{"formula": "Nb2CoSi2", "sg": "C2/m", "case": "(010) surface, 5.5 Å film", "xc": "PBEsol", "surface energy σ [J/m^2]": 3.00}
{"formula": "RbGdO2", "sg": "R-3m", "case": "(11-20)-oriented surface, slab thickness = 3.5 Å", "xc": "PBEsol", "surface energy σ [J/m^2]": 0.72}
{"formula": "BaPd2Ge", "sg": "R-3m", "case": "(11-20)-oriented surface, slab thickness = 8.7 Å", "xc": "rMS-RPBEl", "remark": "doubtful: it includes the strain energy of another functional's geometry", "surface energy σ [J/m^2]": 0.81}
{"formula": "KNaHg2Br6", "sg": "R-3", "case": "(11-20)-oriented surface, slab thickness = 10.7 Å", "xc": "HSE06", "remark": "doubtful: the cells may differ in a second way, such as a distortion that only some of them made, so their differences needn't come from the stated change", "surface energy σ [J/m^2]": 0.01}
{"formula": "Y2Hf2N3", "sg": "C2/m", "case": "(010) surface, 6.7 Å film", "xc": "r2SCAN", "surface energy σ [J/m^2]": 1.99}
{"formula": "Rh6NiAl5", "sg": "Cmmm", "case": "(010)-oriented surface, slab thickness = 18.8 Å", "xc": "PBEsol", "surface energy σ [J/m^2]": 2.25}
{"formula": "RuSnSe", "sg": "P21/c", "case": "(010)-oriented surface, slab thickness = 9.4 Å", "xc": "r2SCAN", "surface energy σ [J/m^2]": 0.75}
{"formula": "Mo2N3", "sg": "Cm", "case": "(010) surface, 17.1 Å film", "xc": "optB88-vdW", "remark": "doubtful: it includes the strain energy of another functional's geometry", "surface energy σ [J/m^2]": 2.55}
{"formula": "BaLaNO", "sg": "R3m", "case": "(11-20) surface, 11.3 Å film", "xc": "r2SCAN", "surface energy σ [J/m^2]": 0.85}
{"formula": "Ta2NbRu", "sg": "Fm-3m", "case": "(110) surface, 6.8 Å film", "xc": "PBEsol", "surface energy σ [J/m^2]": 2.88}
{"formula": "CaAlSi", "sg": "I41md", "case": "(100)-oriented surface, slab thickness = 4.2 Å", "xc": "HSE06", "remark": "doubtful: it includes the strain energy of another functional's geometry", "surface energy σ [J/m^2]": 0.92}
{"formula": "AlB2", "sg": "P6/mmm", "case": "(11-20) surface, 7.5 Å film", "xc": "PBEsol", "surface energy σ [J/m^2]": 2.34}